Calculated properties

HSE06 run on Cu2Ti3Nb2O12 [#14] finished: E_form = -2.58 eV per atom